Simulation summary

bare Ru(0001) surface, reaction AcOH → C2H3O2* + H* (by C-H scission; AcOH = acetic acid), lateral cell area: 1.01 nm² | RPBE//r²SCAN+rVV10 (remark: not checked against measurements) | reaction energy (from the separated reactants to the adsorbed products, with the surface annealed): 0.05 eV
β-Si3N4(0001) with 6.0 Cl and 6.0 NH per nm², etch step (*N)2(*NH)SiCl + H2O(g) → (*N)2(*NH)Si(OH) + HCl(g) (H2O replacing Cl), 1.50 nm² cell | HSE06-D3(BJ)//r²SCAN+rVV10 with a CCSD(T) cluster correction (remark: not checked against measurements) | adsorption energy before reaction (negative if bound): -0.16 eV | reaction energy (from the separated reactants to the separated products): -0.21 eV | reaction energy (from the separated reactants to the adsorbed products, before desorption): -0.49 eV | desorption energy of the gaseous product: 0.28 eV
the gas-phase ligand exchange Ir(MeCp)(cod) + Al(CH3)3 → Ir(CH3)(cod) + Al(MeCp)(CH3)2, cod: 1,5-cyclooctadiene | r²SCAN-D4//ωB97X-D3(BJ) (remark: not checked against measurements) | reaction enthalpy at 298 K: 159.8 kJ/mol
amorphous SiO2 with a methylated surface, used as a model of SiOCH, having 2.8 Si-CH3 and 1.4 OH per square nanometer, bis(cyclopentadienyl)dimethylhafnium adsorbed, supercell area 1.45 nm², p_gas = 10 Pa | transition-state theory on rev-vdW-DF2//r²SCAN+rVV10 (remark: not checked against measurements; one patch of a glass that a learned potential made; the slab may have a lower form) | log10 of the equilibrium fractional coverage by the intact molecule, ignoring reactions (250 °C): -8.5
the reaction Si2H6* → SiH3SiH2* + H* on Si-terminated tetragonal MoSi2(112) precovered with 12.1 O per nm², 1.24 nm² cell | r²SCAN+rVV10//rev-vdW-DF2 (remark: the same calculation in rev-vdW-DF2 missed its lab check on clean surfaces' barriers; the layer has a lower arrangement that the search missed; the surface itself rearranges; may include a further rebuilding of the surface; it binds differently on the clean surface) | energy of the transition state less that on the clean surface, both relative to the gas: 0.44 eV
SiFI2 + Br⁺ + 2e⁻ channel in the electron ionization of gas-phase SiFBrI2 | PBE0-D3(BJ)//ωB97X-D3(BJ) (remark: not checked against measurements) | thermochemical threshold energy at 0 K: 15.47 eV
amorphous In-Ga-Zn oxide (In:Ga:Zn = 2:2:1), O atom (bonded to 3 Ga; 3.59 Å from the defect) at interstitial H (charge -1; as a hydroxyl; nearest metals Zn at 2.5 Å, Ga at 2.5 Å, In at 2.7 Å, Ga at 2.8 Å and Ga at 2.8 Å) | HSE06 on r²SCAN geometries (remark: such values missed their lab check; a learned potential made the glass; metals trap two of the electrons, and in HSE06 such forms are almost never as stable as charge +1) | quadrupole coupling C_Q of ¹⁷O: 5.27 MHz
H-covered Si(001)-2×1, with one P atom in the nearest like top site that isn't bonded to the site, reaction H* + H* → H2(g) (recombinative desorption) at neighbouring atoms of two dimers in one row (Si-H and Si-H), P without H, 2.36 nm² supercell | HSE06-D3(BJ)//r²SCAN+rVV10 (remark: r2SCAN+rVV10 missed its lab check on barriers) | activation barrier: 2.32 eV | reverse barrier (from the adsorbed products): 0.07 eV | overall barrier (largest rise from any state to a later one, desorption included): 2.32 eV
bare monoclinic HfO2(001) substrate, ordered monolayer of the phosphonic acid C10H6F17O3P (R-PO(OH)2 → RPO3H* + H*, R = 1H,1H,2H,2H-perfluorodecyl, H* on a surface anion), areal density 3.79 nm⁻², 1-molecule supercell | BEEF-vdW on rev-vdW-DF2 geometries (remark: this kind of calculation missed its lab check; such changes were mostly too negative; includes a rearrangement of the surface) | change in work function on coating (the step in the vacuum level, with no band bending): 0.20 eV
aqueous-phase hydrolysis of the Ge-Si linkage by water in the GeHF2-SiH3 cluster representing SiGe, associative mechanism, in pure water, 3 extra water molecules treated explicitly | r²SCAN-D4/SMD//B3LYP-D4 (remark: this method missed its lab check; the change with temperature is unreliable; ωB97M-V's barriers for Ge and SiGe are far above those from measured etch rates) | log10 of the Eyring rate per bond in s⁻¹ (80 °C, in pure water): -10.6 | log10 of the Eyring rate per bond in s⁻¹ (160 °C, in pure water): -7.6
aqueous [In(CH3S)(H2O)5]²⁺, octahedral, singlet, ligand bound by 1 thiol S; ligand, in any protonation state: methanethiolate | ωB97M-V/SMD//B3LYP-D4 with 12 explicit outer waters | total intrinsic atomic orbital charge on the outer waters: 0.65 e
In2O3 (Ia-3) with W on 6.25% of the In sites (1.9×10²¹ cm⁻³), periodic array of neutral dopants, site beside 6 O, at the undoped r2SCAN lattice, site symmetry 2, no spin-orbit coupling | r2SCAN meta-GGA (remark: not checked against measurements; another form is close in energy, and other methods may prefer it) | mean energy of the minority-spin W d level in the conduction band (above the valence band edge): 4.97 eV | bottom of the minority-spin W d level in the conduction band (above the valence band edge): 4.33 eV | top of the minority-spin W d level in the conduction band (above the valence band edge): 5.69 eV | filling of the minority-spin W d level in the conduction band: 0.0 % | share on W of the minority-spin W d level in the conduction band: 52 %
isolated Mg⁰–S⁰ atom pair, lowest state found, φ defined by V(r) = (Z_1Z_2e²/4πε_0r)φ(r) | scalar-relativistic r²SCAN (remark: not checked against measurements) | screening function (0.125 Å apart): 0.444 | screening function (0.15 Å apart): 0.392 | screening function (0.2 Å apart): 0.306 | screening function (0.25 Å apart): 0.241 | screening function (0.3 Å apart): 0.193 | screening function (0.35 Å apart): 0.159
solution-phase reaction Br2 + Te(GeH3)(GeH2OH) → TeBr(GeH3) + GeH2Br(OH) (solvent: water), 1 mol dm⁻³ in pure water, undissociated forms, no explicit solvent | ωB97M-V/SMD//B3LYP-D4 (remark: checked against only a few measurements) | Gibbs energy of reaction at 25 °C: -151.3 kJ/mol | electronic energy of reaction: -146.2 kJ/mol
monoclinic (P21/c) HfO2 with Al on 12.5% of the cation sites and Nb on 12.5% of the cation sites, stress-free, one quasi-random Hf24Al4Nb4O64 cell | r²SCAN+rVV10 (remark: not checked against measurements) | mean optical permittivity: 4.68
gaseous Co(CO)3, name: tricarbonylcobalt | B2GP-PLYP-D3(BJ)//ωB97X-D3(BJ) (remark: spin-contaminated) | vertical ionization energy: 7.62 eV
CpH adsorbed on N-terminated ε-TaN(10-11) | r²SCAN+rVV10//rev-vdW-DF2 (remark: the same calculation in rev-vdW-DF2 missed its lab check on binding energies) | harmonic free energy of adsorption at 10 Pa (200 °C): -1.68 eV | harmonic free energy of adsorption at 10 Pa (300 °C): -1.39 eV | harmonic free energy of adsorption at 10 Pa (400 °C): -1.10 eV
bimolecular gas-phase exchange Ga(CH3)3 + SiCl4 → Ga(CH3)2Cl + SiCl3CH3 | ωB97X-D3(BJ) | reaction entropy at 298 K and 1 bar: 11.3 J/(mol K) | zero-point contribution to the reaction enthalpy: 4.5 kJ/mol
interstitial H in amorphous In-Ga-Zn-O with an In:Ga:Zn atomic ratio of 1:3:6, sample #3, 154 atoms | DD-PBE0 (remark: a learned potential made the glass; not checked against measurements) | transition level below conduction band (+1/-1, between each charge's most stable site, counting only the hydride at -1): -0.10 eV | transition level below conduction band (+1/-1, between each charge's most stable site): -0.10 eV
dissociation of cyclo[CH(SiCl2)CHCHCHCH]* into cyclo[CH(SiCl)CHCHCHCH]* and Cl* on the Si-terminated PtSi(011) surface (axes b < a < c) | rev-vdW-DF2 (remark: not checked against measurements) | reaction energy (each species adsorbed separately): -0.21 eV
corundum (aluminium oxide), Fe interstitial defect, charge -1, spin 1/2, about C1 symmetry, nucleus: O with 4 Al at 1.87 to 1.98 Å, 2.53 Å from the atom with the most spin | DD-PBE0 on HSE06 geometries (remark: this charge is never the stable one) | isotropic ¹⁷O hyperfine coupling a: -21.9 MHz | axial ¹⁷O hyperfine coupling b (A∥ = a + 2b): -2.99 MHz | quadrupole coupling eQVzz/h of ¹⁷O: 2.50 MHz | net spin on the atom (in its Voronoi cell): 0.021 electrons
the gas-phase dissociation Mg(NH2)(OiPr) → Mg(OiPr) + NH2 | B2GP-PLYP-D3(BJ)//ωB97X-D3(BJ) (remark: not checked against measurements) | bond dissociation energy at 0 K: 3.48 eV
neutral He atom interacting with a second neutral He atom in vacuum, lowest potential curve found, separated-atom asymptote set to zero | scalar-relativistic MP2 (remark: the same calculation in r2SCAN missed its lab check on noble gases' repulsion below 80 eV) | interaction energy (0.05 Å apart): 923.6 eV | interaction energy (0.07 Å apart): 603.3 eV | interaction energy (0.1 Å apart): 370.6 eV | interaction energy (0.125 Å apart): 267.3 eV | interaction energy (0.15 Å apart): 202.1 eV | interaction energy (0.2 Å apart): 127.4 eV
CH3NC(CH3)NC* dissociation into CH3CNCH3* and CN* on the Al/Ni-terminated NiAl(110) surface | RPBE//rev-vdW-DF2 (remark: not checked against measurements) | reaction energy (each species adsorbed separately): 0.54 eV